Calculated properties

BF/Rh(111); rev-vdW-DF2; net Bader charge on the adsorbate: 0.18 e; work function change on adsorption (one adsorbate per 1.01 nm²): 0.21 eV; highest harmonic wavenumber of the adsorbate: 1262 cm-1
a free-standing (0001) film of 9 cation layers cut from layered hexagonal (P63/mmc) AlN, indexed on a 3.3 × 3.3 × 4.1 Å cell, bare; one-shot HSE06 on r2SCAN+rVV10 orbitals and geometries (remark: not checked against measurements); surface energy (mean of both faces): 0.89 J/m2; energy relative to the bulk wurtzite (P63mc) phase: 342.3 meV per cation; energy of the crystal that it was cut from relative to the bulk wurtzite (P63mc) phase: 227.3 meV per cation